Calculated properties

Task: estimate the PBEsol result for diffusion of the S_O-V_O complex in ferroelectric orthorhombic hafnium oxide (path: the lowest for long-range travel along one line, charge +2) (remark: a rival form or path lies close; not checked against measurements).
Answer: lowest principal value of the saddle's elastic dipole less the ground state's orientation average (positive if it expands the crystal) -1.5 eV, middle principal value of the saddle's elastic dipole less the ground state's orientation average (positive if it expands the crystal) 8.2 eV and highest principal value of the saddle's elastic dipole less the ground state's orientation average (positive if it expands the crystal) 13.3 eV

Q: What does r²SCAN+rVV10 give for pseudomorphic osmium on nickel (110) (remark: this method missed its lab check on wetting)?
A: The energy per atom to add monolayer 1 from the unstrained bulk metal (negative if it wets) is 1.22 eV, the energy per atom to add monolayer 2 from the unstrained bulk metal is 0.78 eV, the energy per atom to add monolayer 3 from the unstrained bulk metal is 1.12 eV, the change in surface energy from the first monolayer, against the bulk metal is 2.30 J/m², the binding energy per atom of the first monolayer against free atoms (positive if bound) is 7.34 eV and the energy per atom to bury the first monolayer under the substrate's top layer is -0.60 eV.

Task: estimate the scalar-relativistic CCSD(T) result for the isolated neutral Ru–Rh diatomic system (lowest-energy state found, zero impact parameter, as a function of c.m. collision energy) (remark: not checked against measurements; less sure, as one determinant describes the pair poorly).
Answer: distance of closest approach (at 1 eV) 1.736 Å and distance of closest approach (at 3 eV) 1.663 Å

Q: What does r²SCAN give for an ordered alloy with Y on 1 of 8 Ga sites in gallium arsenide (GaAs) (F-43m) (charge-neutral Ga7YAs8 cell with F-43m symmetry, under [111] uniaxial tensile stress, remaining stresses zero)?
A: The true tensile stress (at 1% tensile strain) is 0.88 GPa, the true tensile stress (at 2.5% tensile strain) is 2.24 GPa, the true tensile stress (at 5% tensile strain) is 4.40 GPa, the true tensile stress (at 7.5% tensile strain) is 6.32 GPa, the true tensile stress (at 10% tensile strain) is 7.79 GPa and the true tensile stress (at 12.5% tensile strain) is 8.37 GPa.

Task: estimate the LDA result for Lu/Ta co-substituted HfO2 (monoclinic, P21/c) with cation fractions of 12.5% and 12.5%, respectively (no applied stress, one SQS realization with cell contents Hf24Lu4Ta4O64) (remark: not checked against measurements).
Answer: energy relative to the polar Pca21 phase -38.5 meV per formula unit

Q: What does HSE06 give for N on O's site next to Si on Hf's site in HfZrO4 (Pc) (an ordered alloy, in its lowest form at each charge) (remark: not checked against measurements)?
A: The change in formation energy at a hydrostatic volume change of -1.5% (charge +3, Fermi level at the valence band top) is -39 meV, the change in formation energy at a hydrostatic volume change of +1.5% (charge +3, Fermi level at the valence band top) is 10 meV, the change in formation energy at -2% biaxial strain in the (001) plane (charge +3, Fermi level at the valence band top) is 64 meV, the change in formation energy at +2% biaxial strain in the (001) plane (charge +3, Fermi level at the valence band top) is -201 meV, the change in formation energy at -1% strain under uniaxial stress along [100] (charge +3, Fermi level at the valence band top) is 26 meV and the change in formation energy at +1% strain under uniaxial stress along [100] (charge +3, Fermi level at the valence band top) is -31 meV.

Task: estimate the RPBE//rev-vdW-DF2 result for the reaction Mo((CH3)3CN)2(N(CH3)2)2* → Mo((CH3)3CN)2(N(CH3)2)* + N(CH3)2* on Mo(110) precovered with 1.1 (CH3)3CN per nm² (cell cross-section 1.75 nm^2) (remark: the barrier may be far too high, as the top wasn't joined to the reactant; no saddle, as the path falls straight to the products).
Answer: energy of the proposed path's top relative to the gas-phase reactant 0.75 eV

Task: estimate the r²SCAN molecular dynamics result for the recoil ejection of SiF from the surface of H-passivated Si(100)-2×1 (one H on every dimer atom) after H-to-F exchange at an areal density of 6.8 nm⁻² (recoil: 8.461 eV to whole SiF, direction: outward normal, Si-Si bonds to surface: 3, depth of group's Si below highest atom: 1.51 Å, cell: 1.18 nm², temperature: 0 K, one trajectory).
Answer: magnetic moment within the SiF's atomic spheres (at 9.01 fs) 0.00 μB, magnetic moment within the SiF's atomic spheres (at 18.86 fs) 0.00 μB, magnetic moment within the SiF's atomic spheres (at 30.74 fs) 0.17 μB, magnetic moment within the SiF's atomic spheres (at 45.5 fs) 0.13 μB, magnetic moment within the SiF's atomic spheres (at 61.26 fs) 0.00 μB and magnetic moment within the SiF's atomic spheres (at 81.16 fs) 0.00 μB

Task: estimate the PBEsol result for Rh self-diffusion along the coincidence interface of Rh(111) with O-terminated α-quartz SiO2(0001) (matched at 13:4 surface cells, rotated by 13.9°, SiO2 strained by -1.5% and -1.5%) (remark: the same calculation in r2SCAN missed its lab check; an idealized interface).
Answer: formation energy of the Rh vacancy 0.45 eV

Task: estimate the B2GP-PLYP-D3(BJ)//ωB97X-D3(BJ) result for the ionizing collision of an electron with a free SiFCl2I molecule producing SiCl2I + F⁺ + 2e (remark: not checked against measurements).
Answer: thermochemical threshold energy at 0 K 23.73 eV

Task: estimate the rev-vdW-DF2 result for the elementary step NbF2* + * → NbF* + F* on NbSi2(10-12) with Si termination (remark: this method missed its lab check; the surface itself rearranges; the saddle has no imaginary mode on a rigid slab).
Answer: activation barrier from the adsorbed reactant 0.47 eV

Task: estimate the LDA result for cubic rocksalt (B1) GaN with zinc and hafnium substituting 4.17% and 4.17% of the cations, respectively (no applied stress, one SQS realization with cell contents Ga44Zn2Hf2N48) (remark: the same calculation in r2SCAN+rVV10 missed its lab check).
Answer: energy relative to the wurtzite phase 785.0 meV per formula unit

Q: What does harmonic transition-state theory on RPBE//rev-vdW-DF2 give for the decomposition of CHNH* to CNH* and H* on the Sc/Si-terminated (010) surface of ScSi indexed with c < a < b?
A: The log10 of the forward rate constant in s⁻¹ (200 °C) is 4.7, the log10 of the forward rate constant in s⁻¹ (300 °C) is 6.2, the log10 of the forward rate constant in s⁻¹ (400 °C) is 7.2 and the log10 of the backward rate constant in s⁻¹ (300 °C, per site at unit coverages) is 5.0.

Q: What does DD-PBE0 on r²SCAN+rVV10 geometries give for rutile TiO2–HfO2 with (110) superlattice ordering (stress-free Pm phase, 1/1 periodicity in cation planes) (remark: not checked against measurements)?
A: The calculated band gap is 4.0 eV.

Q: What does scalar-relativistic MP2 give for the isolated neutral Ru–Xe diatomic system (lowest electronic state found, unrestricted calculation) (remark: unlike r2SCAN's)?
A: The net number of unpaired spins (0.5 Å apart) is 2 and the net number of unpaired spins (2.6 Å apart) is 2.

Task: estimate the rev-vdW-DF2 result for HCl on Al-terminated RuAl(100) with 20.5 O atoms per nm² preadsorbed (cell cross-section 1.07 nm^2) (remark: this method missed its lab check on clean surfaces; the surface itself rearranges; the layer has a lower arrangement that the search missed; may include a further rebuilding of the surface).
Answer: adsorption energy (negative if bound) -0.37 eV and change in adsorption energy from the clean surface (positive if weaker) -0.08 eV

Q: What does transition-state theory on optB88-vdW//r²SCAN+rVV10 give for bis(cyclopentadienyl)dimethylhafnium adsorbed on bare Pt(111) (1.07 nm² cell, gas at 10 Pa) (remark: not checked against measurements; a lower, reacted state exists; its electronic state is in doubt)?
A: The log10 of the equilibrium fractional coverage by the intact molecule, ignoring reactions (250 °C) is -0.6.

Q: What does HISS give for interstitial H near the orthorhombic Hf0.5Zr0.5O2(100)/amorphous Al2O3 interface (2.5 Å inside a-Al2O3 from interface 2, coordinated by 1 O (q = +1) or 2 Al (q = -1)) (remark: one site in one model; shallow levels aren't counted)?
A: The stable charge with the Fermi level at the VBM of orthorhombic Hf0.5Zr0.5O2 is 1 e and the stable charge with the Fermi level at the CBM of orthorhombic Hf0.5Zr0.5O2 is -1 e.

Q: What does ωB97M-V//ωB97X-D3(BJ) give for the gas-phase dissociation WCl5(SMe)⁻ → WCl4(SMe) + Cl⁻ (remark: not checked against measurements; far from the other functionals)?
A: The dissociation energy at 0 K is 2.25 eV.

Task: estimate the CCSD(T)//PBE0-D3(BJ) result for the gas-phase reaction NHCl2 → NHCl + Cl (remark: not checked against measurements).
Answer: bond dissociation enthalpy at 298 K 193.6 kJ/mol

Q: What does ωB97M-V/SMD//B3LYP-D4 give for Si-Si bond cleavage by aqueous OH⁻ in the Si(OSiH3)2(SiH3)-SiH3 cluster model of silicon beneath its native oxide (extra explicit waters: 3, etchant: 1 M, mechanism: associative) (remark: this method missed its lab check; rough, as its top isn't a saddle)?
A: The Gibbs energy barrier at 25 °C (largest rise from the reactants or any minimum reached first) is 36.1 kJ/mol and the log10 of the Eyring rate per bond in s⁻¹ (25 °C, 1 mol/L of etchant) is 6.5.

Task: estimate the ωB97M-V/SMD//B3LYP-D4 result for the aqueous cleavage of the Si-O bond of SiF2-O in the ring SiF2O(SiH2O)2 (a cluster model of strained SiO2) by water (helped by H3PO4) (extra explicit waters: 3, etchant: 1 M, mechanism: associative) (remark: this method missed its lab check).
Answer: electronic energy of the product complex relative to the separated reactants -43.1 kJ/mol

Q: What does B2GP-PLYP-D3(BJ)//ωB97X-D3(BJ) give for the ionizing collision of an electron with a free NiI(NH2) molecule producing Ni(NH2) + I⁺ + 2e (remark: not checked against measurements; includes a large, rough spin-orbit shift; spin-contaminated; an electronic state is unsure)?
A: The thermochemical threshold energy at 0 K is 13.73 eV.

Task: estimate the rev-vdW-DF2 result for NH3* → NH2* + H* on acac-precovered Rh(111) (1.3 acac/nm²) (1.57 nm² cell, acac: acetylacetonate) (remark: this method missed its lab check on clean surfaces' barriers; the clean surface's cell may differ in width).
Answer: energy of the transition state less that on the clean surface, both relative to the gas -0.10 eV

Task: estimate the transition-state theory on optB88-vdW//r²SCAN+rVV10 result for the reaction C2H3O2* → CH3* + CO2 at a full inhibitor layer of acetic acid (bound by AcOH → C2H3O2* + ½ H2; 5.6 per nm²) on clean (100)-oriented TiN surface (simulation cell cross-section 1.78 nm²) (remark: r2SCAN+rVV10 missed its lab check on layers' densities and losses; a higher saddle may lie on the way; faster ways of decomposing weren't searched; with estimated vibrations).
Answer: log10 of the net rate per site in s⁻¹, ignoring competing reactions (150 °C) -16.3, log10 of the net rate per site in s⁻¹, ignoring competing reactions (250 °C) -10.6, log10 of the net rate per site in s⁻¹, ignoring competing reactions (350 °C) -6.8 and log10 of the net rate per site in s⁻¹, ignoring competing reactions (450 °C) -4.0

Task: estimate the transition-state theory on optB88-vdW//r²SCAN+rVV10 result for the reaction [C2H3O2]* + MoO2Cl2 → Cl* + [C2H3O2]MoO2Cl at a full inhibitor layer of acetic acid (bound by AcOH + OH* → C2H3O2* + H2O; 3.4 per nm²) on amorphous WO3 slab with a surface OH density of 4.1 per nm², modeling the native oxide on tungsten (at a gas pressure of 10 Pa, in a 1.46 nm² simulation cell) (remark: not checked against measurements; one patch of a glass that a learned potential made; with estimated vibrations).
Answer: log10 of the rate constant of the reaction from the adsorbed state in s⁻¹ (400 °C) -3.2

Q: What does r²SCAN give for the Σ77 (645)[11-2] symmetric tilt grain boundary in CsCl-type NiAl (remark: not checked against measurements; a lower structure may exist; may depend on the cell's size)?
A: The work of separation to the crystal's plain, relaxed faces is 3.30 J/m².

Task: estimate the PBEsol on r²SCAN+rVV10 geometries result for a free-standing (001) film of 3 cation layers cut from β (C2/m) Ga2O3 (indexed on a 12.2 × 3.0 × 5.8 Å cell, bare) (remark: not checked against measurements; it may have no barrier to the lower form; only metastable).
Answer: surface energy (mean of both faces) 1.5 J/m², energy relative to the bulk β (C2/m) phase 590.3 meV per cation and magnitude of the difference between its faces' vacuum levels 0.10 eV

Q: What does r²SCAN+rVV10 give for CF4 on unpassivated, bare Cu(111) (coverage 1.14 × 10¹⁴ cm⁻², molecular state) (remark: this method missed its lab check)?
A: The adsorption energy (negative if bound) is -0.21 eV.

Q: What does PBEsol give for rock-salt SrO (stress-free, space group Fm-3m, pseudocubic axes a ≤ b ≤ c, single domain at 0 K and fixed strain) (remark: this method missed its lab check)?
A: The static permittivity along a is 19.7, the static permittivity along b is 19.7 and the static permittivity along c is 19.7.

Task: estimate the r²SCAN result for a vacancy of O next to interstitial H in α-Al2O3 (R-3c) (charge +1, C2 symmetry, local vibrational mode: the highest of 3) (remark: the H fills the vacancy).
Answer: harmonic wavenumber 1262 cm-1 and harmonic wavenumber (D in place of the defect's H) 927 cm-1

Q: What does rev-vdW-DF2 give for the Al-terminated Al3Ta(110) surface with one Al atom at 4.0 Å depth replaced by Ni (remark: this method missed its lab check on pure metals)?
A: The substitution energy (Ni taken from ferromagnetic solid Ni, Al returned to solid Al) is 0.62 eV.